Within RPBE, rhombohedral Li$_{3}$Ba$_{4}$SiP$_{2}$(0001) surface [#160] (remark: on the first side of (0001), nearest to Si) is found to have a transition-state energy for splitting N2 in RPBE of 0.86 eV and an energy of N2's fragments side by side in RPBE of -1.40 eV. Within VASP (PBEsol, Makov-Payne), vacancy (CN = 4 site) neighboring Nb and Sc (HfO$_{2}$ host, Δμ(O) = −4 eV) is found to have a depth of the first electron of 1.90 eV, a relaxation energy of the first electron of 0.973 eV and a correlation energy U of 0.361 eV. Within VASP (PBEsol with hybrid band edges), sodium-doped SnS with a dopant concentration of 10^18.8 cm⁻³, grown at 375 °C and anion share 1 (remark: an upper limit) is found to have a log10 of the compensating charge per cm³ of 12. The (211) surface of LaS [Pm-3m] was studied in r²SCAN, where its surface energy equals 0.8 J/m².